Calculated properties

Calculations on neutral copper in an interstitial position in Fr₂AgF₆ (space group No. 225) (36-atom cell) with r2SCAN-L (remark: doubtful: the run may have ended in a false, metastable or unconverged electronic or spin state) yield a spin polarisation in the vicinity of the Fermi level of -13.49 %, a total spin moment ms of the cell of 0.950 Bohr magnetons and a highest spin magnetic moment among all atomic sites of 1.069 Bohr magnetons.
With PBEsol, we obtain for VRu4Ge3 (space group I4/mmm) (remark: doubtful) a spin polarisation in the vicinity of the Fermi level of 73.01 %.
With PBEsol, we obtain for zinc incorporated on the nickel sublattice (6-fold site) in CaCu5-type LaNi₅ (3.33% Zn) a spin polarisation in the vicinity of the Fermi level of -20.66 %, a total spin moment ms of the cell of 6.025 Bohr magnetons and a highest spin magnetic moment among all atomic sites of 0.265 Bohr magnetons.
Calculations on Co substituting for Cu in L10 AuCu (space group P4/mmm) (1 in 16) with optB88-vdW (remark: doubtful) yield a spin polarisation in the vicinity of the Fermi level of -25.76 %.
Calculations on the (10-10) Hf₂Co₃Al surface (space group No. 194) (8.7 Å film) with r2SCAN (remark: doubtful) yield a spin polarisation in the vicinity of the Fermi level of -16.01 % and a highest spin magnetic moment among all atomic sites of 1.695 Bohr magnetons.
Calculations on Pt substituting for Co in Co2FeSi (space group Fm-3m) (1 in 16) with r2SCAN yield a spin polarisation in the vicinity of the Fermi level of -44.60 %, a total spin moment ms of the cell of 48.16 Bohr magnetons and a highest spin magnetic moment among all atomic sites of 3.164 Bohr magnetons.
With LDA, we obtain for a two-dimensional (2D) nanosheet of NbCo₂Te₃ (space group No. 11) (2 layers) (remark: doubtful: differences from other cells or methods may come from unequal k-meshes, smearings or other settings) a spin polarisation in the vicinity of the Fermi level of -42.01 %.
Calculations on vanadium incorporated on the titanium sublattice in L12 TiPd₃ (space group No. 221) (1 in 8) with HSE06 yield a spin polarisation in the vicinity of the Fermi level of 6.72 % and a highest spin magnetic moment among all atomic sites of 2.051 Bohr magnetons.
Calculations on the (100) Fe₃Pt₄Ni₂ surface (space group No. 12) (7.8 Å film) with r2SCAN (remark: doubtful) yield a spin polarisation in the vicinity of the Fermi level of -47.32 %.
With PBEsol, we obtain for the (100) ErCo₂Ge₂ surface (space group No. 139) (7.8 Å film) a spin polarisation in the vicinity of the Fermi level of -63.49 % and a highest spin magnetic moment among all atomic sites of 2.562 Bohr magnetons.
Calculations on manganese incorporated on the copper sublattice in SrCuO₂ (space group No. 63) (1 in 8) with r2SCAN+rVV10 (remark: doubtful) yield a spin polarisation in the vicinity of the Fermi level of 18.47 % and a total spin moment ms of the cell of 3.976 Bohr magnetons.
With HSE06, we obtain for gallium incorporated on the aluminum sublattice (site 2 of 3) in CoAl₅ (space group No. 164) (1 in 20) (remark: doubtful: the run may have ended in a false, metastable or unconverged electronic or spin state) a spin polarisation in the vicinity of the Fermi level of -10.72 %, a total spin moment ms of the cell of 4.555 Bohr magnetons and a highest spin magnetic moment among all atomic sites of 1.438 Bohr magnetons.
With HSE03, we obtain for Heusler TaCo₂Al (remark: doubtful) a spin polarisation in the vicinity of the Fermi level of 70.88 %.
Calculations on indium incorporated on the gold sublattice in CrPd₉Au₂ (space group No. 123) (1 in 4) with r2SCAN (remark: not the ground state) yield a spin polarisation in the vicinity of the Fermi level of 19.90 % and a highest spin magnetic moment among all atomic sites of 3.349 Bohr magnetons.
With HSE06, we obtain for Co₃Ag₂Cu₃ (space group No. 8) (remark: doubtful: the cells may be in different spin or electronic states, so their differences needn't come from the stated change) a spin polarisation in the vicinity of the Fermi level of -29.23 % and a highest spin magnetic moment among all atomic sites of 2.245 Bohr magnetons.
With HSE06+D3(BJ), we obtain for neutral antisite tellurium on the sulfur sublattice (site 6 of 7) in Mo₂V₂S₇Te (space group No. 156) (36-atom cell) a spin polarisation in the vicinity of the Fermi level of 36.14 %, a total spin moment ms of the cell of 6.306 Bohr magnetons and a highest spin magnetic moment among all atomic sites of 1.207 Bohr magnetons.
With r2SCAN, we obtain for Mn substituting for Nb in Hf2NbWC4 (space group P-1) (1 in 4) a spin polarisation in the vicinity of the Fermi level of 0.04 %.
With r2SCAN, we obtain for L21 MnCo₂Ge (remark: doubtful: the average over energy may be far from the value at the Fermi level itself, and can even change the other way) a spin polarisation in the vicinity of the Fermi level of 56.76 %.
With r2SCAN, we obtain for Fe substituting for Pt in Rh2PtNi (space group P4/mmm) (1 in 8) (remark: doubtful: the average over energy may be far from the value at the Fermi level itself, and can even change the other way) a spin polarisation in the vicinity of the Fermi level of -29.61 %.
Calculations on the (101) BaFe₂Si₂ surface (space group No. 139) (3.8 Å film) with HSE06 (remark: doubtful) yield a spin polarisation in the vicinity of the Fermi level of 54.82 %.
With r2SCAN, we obtain for manganese incorporated on the copper sublattice in MgCu₄Bi (space group No. 216) (1 in 16) a spin polarisation in the vicinity of the Fermi level of -3.24 %, a total spin moment ms of the cell of 4.319 Bohr magnetons and a highest spin magnetic moment among all atomic sites of 4.055 Bohr magnetons.
With PBEsol, we obtain for the (11-20) ErCuGe surface (space group No. 186) (4.2 Å film) a spin polarisation in the vicinity of the Fermi level of -80.14 % and a highest spin magnetic moment among all atomic sites of 2.498 Bohr magnetons.
Calculations on the (10-10) EuCdSn surface (space group No. 186) (12.7 Å film) with PBEsol yield a spin polarisation in the vicinity of the Fermi level of 85.66 % and a highest spin magnetic moment among all atomic sites of 6.916 Bohr magnetons.
With r2SCAN+rVV10, we obtain for the (001) Co₃Si surface (space group No. 63) (10.9 Å film) (remark: doubtful) a spin polarisation in the vicinity of the Fermi level of -34.99 %.